We ran unimolecular rate theory on CCSD(T)//PBE0-D3(BJ) on gaseous AlBrI2 (10 Pa in N₂ diluent (100 Pa)) (remark: the same calculation in ωB97M-V missed its lab check on main-group rates) and found that its log10 of an upper bound on the summed rates of all one-step unimolecular decomposition channels in s⁻¹ at 100 °C is -31.6, its log10 of an upper bound on the summed rates of all one-step unimolecular decomposition channels in s⁻¹ at 200 °C is -22.3, its log10 of an upper bound on the summed rates of all one-step unimolecular decomposition channels in s⁻¹ at 300 °C is -16.3 and its log10 of an upper bound on the summed rates of all one-step unimolecular decomposition channels in s⁻¹ at 400 °C is -12.2.
When gaseous MoOF3 (10 Pa in N₂ diluent (100 Pa)) is calculated with unimolecular rate theory on ωB97M-V//PBE0-D3(BJ) (remark: this method missed its lab check on main-group rates), the log10 of an upper bound on the summed rates of all one-step unimolecular decomposition channels in s⁻¹ at 100 °C is -46.2, the log10 of an upper bound on the summed rates of all one-step unimolecular decomposition channels in s⁻¹ at 200 °C is -33.0, the log10 of an upper bound on the summed rates of all one-step unimolecular decomposition channels in s⁻¹ at 300 °C is -24.5 and the log10 of an upper bound on the summed rates of all one-step unimolecular decomposition channels in s⁻¹ at 400 °C is -18.7.
We ran unimolecular rate theory on r2SCAN-D4//PBE0-D3(BJ) on gaseous CH3CH(CH3)NCHCHO (10 Pa in 100 Pa of N2) (remark: the same calculation in ωB97M-V missed its lab check on main-group rates; faster routes may be missing) and found that its log10 of an upper bound on the summed rates of all one-step unimolecular decomposition channels in s⁻¹ at 100 °C is -15.3, its log10 of an upper bound on the summed rates of all one-step unimolecular decomposition channels in s⁻¹ at 200 °C is -8.1, its log10 of an upper bound on the summed rates of all one-step unimolecular decomposition channels in s⁻¹ at 300 °C is -3.3, its log10 of an upper bound on the summed rates of all one-step unimolecular decomposition channels in s⁻¹ at 400 °C is 0.0 and its minimum possible temperature for the overall single-step unimolecular decomposition rate to reach 0.01 s⁻¹ is 335 °C.
When gaseous cyclo[C(CHCH3)CHCHCHCH] (10 Pa in 100 Pa of N2) is calculated with unimolecular rate theory on PBE0-D3(BJ) (remark: the same calculation in ωB97M-V missed its lab check on main-group rates; faster routes may be missing), the log10 of an upper bound on the summed rates of all one-step unimolecular decomposition channels in s⁻¹ at 100 °C is -28.2, the log10 of an upper bound on the summed rates of all one-step unimolecular decomposition channels in s⁻¹ at 200 °C is -18.7, the log10 of an upper bound on the summed rates of all one-step unimolecular decomposition channels in s⁻¹ at 300 °C is -12.5, the log10 of an upper bound on the summed rates of all one-step unimolecular decomposition channels in s⁻¹ at 400 °C is -8.1 and the minimum possible temperature for the overall single-step unimolecular decomposition rate to reach 0.01 s⁻¹ is 615 °C.
When gaseous RuF3 (10 Pa in 100 Pa of N2) is calculated with unimolecular rate theory on ωB97M-V//PBE0-D3(BJ) (remark: this method missed its lab check on main-group rates; spin-orbit coupling is treated only roughly), the log10 of an upper bound on the summed rates of all one-step unimolecular decomposition channels in s⁻¹ at 100 °C is -30.1, the log10 of an upper bound on the summed rates of all one-step unimolecular decomposition channels in s⁻¹ at 200 °C is -21.2, the log10 of an upper bound on the summed rates of all one-step unimolecular decomposition channels in s⁻¹ at 300 °C is -15.5 and the log10 of an upper bound on the summed rates of all one-step unimolecular decomposition channels in s⁻¹ at 400 °C is -11.5.
When gaseous cyclo[CH(CH2CH3)CH2CH2CH2CH2] (10 Pa in N₂ diluent (100 Pa)) is calculated with unimolecular rate theory on CCSD(T)//PBE0-D3(BJ) (remark: the same calculation in ωB97M-V missed its lab check on main-group rates; faster routes may be missing), the log10 of an upper bound on the summed rates of all one-step unimolecular decomposition channels in s⁻¹ at 100 °C is -29.5, the log10 of an upper bound on the summed rates of all one-step unimolecular decomposition channels in s⁻¹ at 200 °C is -18.9, the log10 of an upper bound on the summed rates of all one-step unimolecular decomposition channels in s⁻¹ at 300 °C is -12.1, the log10 of an upper bound on the summed rates of all one-step unimolecular decomposition channels in s⁻¹ at 400 °C is -7.2 and the minimum possible temperature for the overall single-step unimolecular decomposition rate to reach 0.01 s⁻¹ is 555 °C.
When gaseous CF2CO (10 Pa in N₂ diluent (100 Pa)) is calculated with unimolecular rate theory on ωB97M(2)//PBE0-D3(BJ) (remark: the same calculation in ωB97M-V missed its lab check on main-group rates; faster routes may be missing), the log10 of an upper bound on the summed rates of all one-step unimolecular decomposition channels in s⁻¹ at 100 °C is 7.0, the log10 of an upper bound on the summed rates of all one-step unimolecular decomposition channels in s⁻¹ at 200 °C is 6.9, the log10 of an upper bound on the summed rates of all one-step unimolecular decomposition channels in s⁻¹ at 300 °C is 6.9 and the log10 of an upper bound on the summed rates of all one-step unimolecular decomposition channels in s⁻¹ at 400 °C is 6.8.
We ran unimolecular rate theory on r2SCAN-D4//PBE0-D3(BJ) on gaseous CH3C(CH2)NCCH2 (10 Pa in 100 Pa of N2) (remark: the same calculation in ωB97M-V missed its lab check on main-group rates; faster routes may be missing) and found that its log10 of an upper bound on the summed rates of all one-step unimolecular decomposition channels in s⁻¹ at 100 °C is -16.3, its log10 of an upper bound on the summed rates of all one-step unimolecular decomposition channels in s⁻¹ at 200 °C is -8.7, its log10 of an upper bound on the summed rates of all one-step unimolecular decomposition channels in s⁻¹ at 300 °C is -3.9, its log10 of an upper bound on the summed rates of all one-step unimolecular decomposition channels in s⁻¹ at 400 °C is -0.7 and its minimum possible temperature for the overall single-step unimolecular decomposition rate to reach 0.01 s⁻¹ is 355 °C.
We ran unimolecular rate theory on r2SCAN-D4//PBE0-D3(BJ) on gaseous TaF5 (10 Pa in N₂ diluent (100 Pa)) (remark: the same calculation in ωB97M-V missed its lab check on main-group rates; faster routes may be missing) and found that its log10 of an upper bound on the summed rates of all one-step unimolecular decomposition channels in s⁻¹ at 100 °C is -65.1, its log10 of an upper bound on the summed rates of all one-step unimolecular decomposition channels in s⁻¹ at 200 °C is -46.8, its log10 of an upper bound on the summed rates of all one-step unimolecular decomposition channels in s⁻¹ at 300 °C is -35.5 and its log10 of an upper bound on the summed rates of all one-step unimolecular decomposition channels in s⁻¹ at 400 °C is -27.6.
When gaseous NHCHCHNH (10 Pa in N₂ diluent (100 Pa)) is calculated with unimolecular rate theory on r2SCAN-D4//PBE0-D3(BJ) (remark: the same calculation in ωB97M-V missed its lab check on main-group rates; faster routes may be missing), the log10 of an upper bound on the summed rates of all one-step unimolecular decomposition channels in s⁻¹ at 100 °C is -33.1, the log10 of an upper bound on the summed rates of all one-step unimolecular decomposition channels in s⁻¹ at 200 °C is -22.4, the log10 of an upper bound on the summed rates of all one-step unimolecular decomposition channels in s⁻¹ at 300 °C is -15.5, the log10 of an upper bound on the summed rates of all one-step unimolecular decomposition channels in s⁻¹ at 400 °C is -10.7 and the minimum possible temperature for the overall single-step unimolecular decomposition rate to reach 0.01 s⁻¹ is 740 °C.
We ran unimolecular rate theory on r2SCAN-D4//PBE0-D3(BJ) on gaseous SiCl2 (10 Pa in N₂ diluent (100 Pa)) (remark: the same calculation in ωB97M-V missed its lab check on main-group rates) and found that its log10 of an upper bound on the summed rates of all one-step unimolecular decomposition channels in s⁻¹ at 100 °C is -50.0, its log10 of an upper bound on the summed rates of all one-step unimolecular decomposition channels in s⁻¹ at 200 °C is -37.4, its log10 of an upper bound on the summed rates of all one-step unimolecular decomposition channels in s⁻¹ at 300 °C is -29.2 and its log10 of an upper bound on the summed rates of all one-step unimolecular decomposition channels in s⁻¹ at 400 °C is -23.5.
We ran unimolecular rate theory on CCSD(T)//PBE0-D3(BJ) on gaseous CH3NHCN (10 Pa in N₂ diluent (100 Pa)) (remark: the same calculation in ωB97M-V missed its lab check on main-group rates; faster routes may be missing; the program warned about an electronic state) and found that its log10 of an upper bound on the summed rates of all one-step unimolecular decomposition channels in s⁻¹ at 100 °C is -27.0, its log10 of an upper bound on the summed rates of all one-step unimolecular decomposition channels in s⁻¹ at 200 °C is -17.8, its log10 of an upper bound on the summed rates of all one-step unimolecular decomposition channels in s⁻¹ at 300 °C is -11.9, its log10 of an upper bound on the summed rates of all one-step unimolecular decomposition channels in s⁻¹ at 400 °C is -7.9 and its minimum possible temperature for the overall single-step unimolecular decomposition rate to reach 0.01 s⁻¹ is 650 °C.
We ran unimolecular rate theory on ωB97M(2)//PBE0-D3(BJ) on gaseous ScCp2Cl (10 Pa in N₂ diluent (100 Pa)) (remark: the same calculation in ωB97M-V missed its lab check on main-group rates; faster routes may be missing) and found that its log10 of an upper bound on the summed rates of all one-step unimolecular decomposition channels in s⁻¹ at 100 °C is -43.1, its log10 of an upper bound on the summed rates of all one-step unimolecular decomposition channels in s⁻¹ at 200 °C is -27.9, its log10 of an upper bound on the summed rates of all one-step unimolecular decomposition channels in s⁻¹ at 300 °C is -18.3, its log10 of an upper bound on the summed rates of all one-step unimolecular decomposition channels in s⁻¹ at 400 °C is -12.4 and its minimum possible temperature for the overall single-step unimolecular decomposition rate to reach 0.01 s⁻¹ is 715 °C.
When gaseous Ru(acac)2(CO)2 (10 Pa in 100 Pa of N2, acac: acetylacetonate) is calculated with unimolecular rate theory on PBE0-D3(BJ) (remark: the same calculation in ωB97M-V missed its lab check on main-group rates), the log10 of an upper bound on the summed rates of all one-step unimolecular decomposition channels in s⁻¹ at 100 °C is -6.3, the log10 of an upper bound on the summed rates of all one-step unimolecular decomposition channels in s⁻¹ at 200 °C is -1.2, the log10 of an upper bound on the summed rates of all one-step unimolecular decomposition channels in s⁻¹ at 300 °C is 2.2, the log10 of an upper bound on the summed rates of all one-step unimolecular decomposition channels in s⁻¹ at 400 °C is 4.5 and the minimum possible temperature for the overall single-step unimolecular decomposition rate to reach 0.01 s⁻¹ is 180 °C.
When gaseous CoCp(CO)2 (10 Pa in N₂ diluent (100 Pa)) is calculated with unimolecular rate theory on CCSD(T)//PBE0-D3(BJ) (remark: the same calculation in ωB97M-V missed its lab check on main-group rates; the fastest channel needs a change of spin, so may be far slower; a large T1 diagnostic), the log10 of an upper bound on the summed rates of all one-step unimolecular decomposition channels in s⁻¹ at 100 °C is -6.3, the log10 of an upper bound on the summed rates of all one-step unimolecular decomposition channels in s⁻¹ at 200 °C is -1.1, the log10 of an upper bound on the summed rates of all one-step unimolecular decomposition channels in s⁻¹ at 300 °C is 2.2, the log10 of an upper bound on the summed rates of all one-step unimolecular decomposition channels in s⁻¹ at 400 °C is 4.2 and the minimum possible temperature for the overall single-step unimolecular decomposition rate to reach 0.01 s⁻¹ is 180 °C.
When gaseous CH3C(CH2)OH (10 Pa in N₂ diluent (100 Pa)) is calculated with unimolecular rate theory on PBE0-D3(BJ) (remark: the same calculation in ωB97M-V missed its lab check on main-group rates; faster routes may be missing), the log10 of an upper bound on the summed rates of all one-step unimolecular decomposition channels in s⁻¹ at 100 °C is -30.3, the log10 of an upper bound on the summed rates of all one-step unimolecular decomposition channels in s⁻¹ at 200 °C is -20.3, the log10 of an upper bound on the summed rates of all one-step unimolecular decomposition channels in s⁻¹ at 300 °C is -13.8, the log10 of an upper bound on the summed rates of all one-step unimolecular decomposition channels in s⁻¹ at 400 °C is -9.2 and the minimum possible temperature for the overall single-step unimolecular decomposition rate to reach 0.01 s⁻¹ is 655 °C.
When gaseous ZnBr2 (10 Pa in N₂ diluent (100 Pa)) is calculated with unimolecular rate theory on r2SCAN-D4//PBE0-D3(BJ) (remark: the same calculation in ωB97M-V missed its lab check on main-group rates), the log10 of an upper bound on the summed rates of all one-step unimolecular decomposition channels in s⁻¹ at 100 °C is -39.9, the log10 of an upper bound on the summed rates of all one-step unimolecular decomposition channels in s⁻¹ at 200 °C is -29.2, the log10 of an upper bound on the summed rates of all one-step unimolecular decomposition channels in s⁻¹ at 300 °C is -22.3 and the log10 of an upper bound on the summed rates of all one-step unimolecular decomposition channels in s⁻¹ at 400 °C is -17.5.
We ran unimolecular rate theory on ωB97M-V//PBE0-D3(BJ) on gaseous NbOCl3 (10 Pa in N₂ diluent (100 Pa)) (remark: this method missed its lab check on main-group rates) and found that its log10 of an upper bound on the summed rates of all one-step unimolecular decomposition channels in s⁻¹ at 100 °C is -42.6, its log10 of an upper bound on the summed rates of all one-step unimolecular decomposition channels in s⁻¹ at 200 °C is -30.3, its log10 of an upper bound on the summed rates of all one-step unimolecular decomposition channels in s⁻¹ at 300 °C is -22.4 and its log10 of an upper bound on the summed rates of all one-step unimolecular decomposition channels in s⁻¹ at 400 °C is -17.0.
We ran unimolecular rate theory on ωB97M(2)//PBE0-D3(BJ) on gaseous Al(CH3)ClI (10 Pa in N₂ diluent (100 Pa)) (remark: the same calculation in ωB97M-V missed its lab check on main-group rates) and found that its log10 of an upper bound on the summed rates of all one-step unimolecular decomposition channels in s⁻¹ at 100 °C is -30.9, its log10 of an upper bound on the summed rates of all one-step unimolecular decomposition channels in s⁻¹ at 200 °C is -20.7, its log10 of an upper bound on the summed rates of all one-step unimolecular decomposition channels in s⁻¹ at 300 °C is -14.1, its log10 of an upper bound on the summed rates of all one-step unimolecular decomposition channels in s⁻¹ at 400 °C is -9.7 and its minimum possible temperature for the overall single-step unimolecular decomposition rate to reach 0.01 s⁻¹ is 715 °C.
We ran unimolecular rate theory on PBE0-D3(BJ) on gaseous cyclo[C(CH3)CH2CH2CHCHCH] (10 Pa in N₂ diluent (100 Pa)) (remark: the same calculation in ωB97M-V missed its lab check on main-group rates; faster routes may be missing) and found that its log10 of an upper bound on the summed rates of all one-step unimolecular decomposition channels in s⁻¹ at 100 °C is -24.4, its log10 of an upper bound on the summed rates of all one-step unimolecular decomposition channels in s⁻¹ at 200 °C is -15.7, its log10 of an upper bound on the summed rates of all one-step unimolecular decomposition channels in s⁻¹ at 300 °C is -10.0, its log10 of an upper bound on the summed rates of all one-step unimolecular decomposition channels in s⁻¹ at 400 °C is -6.0 and its minimum possible temperature for the overall single-step unimolecular decomposition rate to reach 0.01 s⁻¹ is 540 °C.
We ran unimolecular rate theory on CCSD(T)//PBE0-D3(BJ) on gaseous cymene (10 Pa in 100 Pa of N2, cymene: p-cymene) (remark: the same calculation in ωB97M-V missed its lab check on main-group rates; faster routes may be missing) and found that its log10 of an upper bound on the summed rates of all one-step unimolecular decomposition channels in s⁻¹ at 100 °C is -25.7, its log10 of an upper bound on the summed rates of all one-step unimolecular decomposition channels in s⁻¹ at 200 °C is -16.2, its log10 of an upper bound on the summed rates of all one-step unimolecular decomposition channels in s⁻¹ at 300 °C is -10.0, its log10 of an upper bound on the summed rates of all one-step unimolecular decomposition channels in s⁻¹ at 400 °C is -5.7 and its minimum possible temperature for the overall single-step unimolecular decomposition rate to reach 0.01 s⁻¹ is 515 °C.
We ran unimolecular rate theory on r2SCAN-D4//PBE0-D3(BJ) on gaseous SiCl3CH2CHCH2 (10 Pa in N₂ diluent (100 Pa)) (remark: the same calculation in ωB97M-V missed its lab check on main-group rates; faster routes may be missing) and found that its log10 of an upper bound on the summed rates of all one-step unimolecular decomposition channels in s⁻¹ at 100 °C is -20.7, its log10 of an upper bound on the summed rates of all one-step unimolecular decomposition channels in s⁻¹ at 200 °C is -12.3, its log10 of an upper bound on the summed rates of all one-step unimolecular decomposition channels in s⁻¹ at 300 °C is -6.8, its log10 of an upper bound on the summed rates of all one-step unimolecular decomposition channels in s⁻¹ at 400 °C is -3.0 and its minimum possible temperature for the overall single-step unimolecular decomposition rate to reach 0.01 s⁻¹ is 435 °C.
When gaseous AlBr2Cl (10 Pa in N₂ diluent (100 Pa)) is calculated with unimolecular rate theory on r2SCAN-D4//PBE0-D3(BJ) (remark: the same calculation in ωB97M-V missed its lab check on main-group rates), the log10 of an upper bound on the summed rates of all one-step unimolecular decomposition channels in s⁻¹ at 100 °C is -41.9, the log10 of an upper bound on the summed rates of all one-step unimolecular decomposition channels in s⁻¹ at 200 °C is -30.3, the log10 of an upper bound on the summed rates of all one-step unimolecular decomposition channels in s⁻¹ at 300 °C is -22.9 and the log10 of an upper bound on the summed rates of all one-step unimolecular decomposition channels in s⁻¹ at 400 °C is -17.8.
We ran unimolecular rate theory on ωB97M(2)//PBE0-D3(BJ) on gaseous WCl6 (10 Pa in N₂ diluent (100 Pa)) (remark: the same calculation in ωB97M-V missed its lab check on main-group rates; spin-orbit coupling is treated only roughly) and found that its log10 of an upper bound on the summed rates of all one-step unimolecular decomposition channels in s⁻¹ at 100 °C is -10.6, its log10 of an upper bound on the summed rates of all one-step unimolecular decomposition channels in s⁻¹ at 200 °C is -4.7, its log10 of an upper bound on the summed rates of all one-step unimolecular decomposition channels in s⁻¹ at 300 °C is -1.1, its log10 of an upper bound on the summed rates of all one-step unimolecular decomposition channels in s⁻¹ at 400 °C is 1.1 and its minimum possible temperature for the overall single-step unimolecular decomposition rate to reach 0.01 s⁻¹ is 270 °C.